DFT results

Calculations on silver replacing copper in stannite Cu2CdSiTe4 (space group I-42m, no. 121) (1 out of 8) with PET-OMAD-S (machine-learned potential) yield an energy of substitution of 0.12 eV.
With hybrid DFT (HSE06), we obtain for titanium replacing zirconium (site 3 of 3) in HfZr3C2N2 (space group Pmm2, no. 25) (1 out of 12) an energy of substitution of 0.40 eV.
With hybrid DFT (HSE06), we obtain for Co3Si(100) surface (space group I4/mmm, no. 139) (7.1 Å thin film) (remark: doubtful) a workfunction of 4.31 eV.
Calculations on a film, in (010) orientation, of Sr4RhAg (around 14 Å in thickness, indices relative to the ordered structure's axes, outermost Sr exchanged for Ba) with DFT (PBEsol) yield a mean distance to the closest neighbouring atom of 3.115 angstrom, a geometric thickness (center to center of the outermost atoms) of 12.24 angstrom and a distance from a substituted site to the nearest host atom in the film of 3.119 angstrom.